Computed values

With GGA-PBEsol, we obtain for Sn2TiSc3N2 (P3m1) a bulk elastic modulus of 126 GPa.
Calculations on Au9Ni2Li (P-3m1) with MACE-MPA-0 (machine-learned potential) yield a bulk elastic modulus of 124 GPa.
With HSE, we obtain for Ba2P (Pnnm) a bulk elastic modulus of 24 GPa.
With PET-OMat-S (machine-learned potential), we obtain for ordered Bi2Se0.5Te2.5 (C2/m) a bulk elastic modulus of 20 GPa.
Calculations on SnNbTiC (P6_3mc) with GGA-PBEsol yield a bulk elastic modulus of 167 GPa.
Calculations on Zn4HfCd (P6/mmm) with GGA-PBEsol yield a bulk elastic modulus of 94 GPa.
Calculations on PbSi4C5 (I-4m2) with GGA-PBEsol yield a bulk elastic modulus of 193 GPa.
Calculations on Sr5MgSe6 (C2/m) with GGA-PBEsol yield a bulk elastic modulus of 47 GPa.
Calculations on SbInS3 (P2_1/m) with GGA-PBEsol yield a bulk elastic modulus of 25 GPa.
Calculations on Ga5In2P3As4 (R3m) with GGA-PBEsol yield a bulk elastic modulus of 69 GPa.
With SevenNet-0 (machine-learned potential), we obtain for CdB2GeO6 (R-3) a bulk elastic modulus of 135 GPa.
Calculations on Ag2Au2CaBa (P-3m1) with SevenNet-l3i5 (machine-learned potential) yield a bulk elastic modulus of 47 GPa.